First-principles data

## orthorhombic SrAuAg (#62), (110) surface, 4.0 Å thick
HISS results
work function: 3.0 eV

## monoclinic Fe2IrRh6 (#12), (001) surface, 12.9 Å thick
BEEF-vdW results
work function: 5.2 eV

## tetragonal AgCu5 (#123), (110) surface, 7.5 Å thick
DFT-LDA results
work function: 4.6 eV

## rhombohedral Au2SnSb (#166), (11-20) surface, 8.1 Å thick
DFT-LDA results
work function: 4.5 eV

## Ag2MoBr6, neutral Mo-on-Ag antisite in a sheet, 36-atom cell
r2SCAN meta-GGA results
work function: 6.2 eV

## orthorhombic ordered CdS0.5Se0.5 (#59), (100) surface, 9.7 Å thick
r²SCAN+rVV10 results
work function: 5.1 eV

## tetragonal Nb3W2Mo (#99), (110) surface, 9.0 Å thick
HSE12+SOC results
work function: 4.6 eV

## Fe5CoNi4 (P4/m), (110) surface, 7.9 Å film
HSE06 hybrid DFT results
work function: 4.1 eV

## AuInSn (F-43m), (110) surface, 7.0 Å film
DFT (PBEsol) results
work function: 4.3 eV

## orthorhombic MgLa3Pt2AuIn2 (#38), (110) surface, 8.0 Å thick
EV93 results
work function: 2.7 eV

## Nb2WS5Se (Cm), sheet, 2 layers
r²SCAN+D3(BJ) results
remark: doubtful
work function: 6.2 eV

## β-Nb2C (#162), (10-10) surface, 20.2 Å thick
r2SCAN meta-GGA results
work function: 3.5 eV

## monoclinic NbCr2Se6 (#12), sheet, 1 layer thick
r²SCAN+rVV10 results
work function: 5.9 eV

## Ba3Pd7In2, (100) film, about 14 Å thick, orientation given in the ordered crystal's axes, with aluminum in place of the outermost indium
HSE06 hybrid DFT results
remark: doubtful: a label or description may not fit the structure that was computed
work function: 3.3 eV

## orthorhombic Ca2AuGa (#38), (010) surface, 4.1 Å thick
DFT-LDA results
work function: 2.6 eV

## orthorhombic MgPtPd4 (#65), (100) surface, 3.9 Å thick
mBEEF results
work function: 4.8 eV